GaAlSbBi (space group P3m1), +0.75% equibiaxial strain in (0001) by PET-OMat-S (machine-learned potential) → lowest optical phonon at the zone centre (negative if imaginary) 35.96 cm⁻¹
Fe4N (space group Pm-3m) by revPBE → density of states within about 0.2 eV of the Fermi level 1.278 states/eV per atom, spin polarisation near the Fermi level -34.98 %, largest spin moment on one atom 2.925 μB; vs experimental value: ordered moment 2.01 μB (γ' antiperovskite, for Fe, face-centre site Fe II)
Li2Zn2PAs (space group R3m), +1.2% biaxial strain in the (0001) plane by GGA-PBE → energy relative to the unstrained cell 1.801 meV/atom, mean in-plane stress, positive in tension 1.578 GPa
PbBiSbSe4 (space group R3m) by rev-vdW-DF2 → formation energy -0.36 eV/atom
ZrNiH2 (space group Cmmm) by PET-OMat-S (machine-learned potential) → shear modulus (Hill average) 51.58 GPa, Young's modulus (Hill average) 138.1 GPa, Poisson's ratio (Hill average) 0.339, longitudinal speed of sound in a polycrystal 5.477 km/s, transverse speed of sound in a polycrystal 2.705 km/s, elastic Debye temperature 435.5 K
ordered PtS0.5Se1.5 (space group P2_1/m) by vdW-DF-cx (remark: doubtful: it relaxed to a cell whose proportions differ from the given one's by over 8%) → volume 20.6 Å³/atom
Cs2Ge2Cl3Br3 (space group Cm), at 2 GPa by GGA-PBEsol → volume 29.1 Å³/atom
K2Ti3VO9 (space group C2/m) by PBE+U → formation energy -3.06 eV/atom